First-principles data

Task: estimate the r²SCAN result for platinum digermanide in Pnnm.
Answer: lowest plasmon excitation energy 17.27 eV and bandwidth of hyperbolic dispersion 0.12 eV

Q: What does r²SCAN give for B2 Ir6 Sn5 in P-62m?
A: The lowest plasmon excitation energy is 20.57 eV and the bandwidth of hyperbolic dispersion is 0.00 eV.

Q: What does r²SCAN give for Cu4 La1 Pd1 in P-6m2?
A: The lowest plasmon excitation energy is 22.40 eV and the bandwidth of hyperbolic dispersion is 0.00 eV.

Q: What does r²SCAN give for Co2PtS4 in Fd-3m?
A: The lowest plasmon excitation energy is 22.81 eV.

Q: What does r²SCAN give for Pd17Se15 in Pm-3m?
A: The lowest plasmon excitation energy is 19.06 eV.

Task: estimate the r²SCAN result for Ge1 Ru1 in Pm-3m.
Answer: lowest plasmon excitation energy 20.62 eV

Task: estimate the r²SCAN result for Ru1 Sb2 U1 in P4/nmm.
Answer: lowest plasmon excitation energy 15.72 eV

Task: estimate the r²SCAN result for CaRu2As2 in I4/mmm.
Answer: lowest plasmon excitation energy 18.54 eV and bandwidth of hyperbolic dispersion 0.00 eV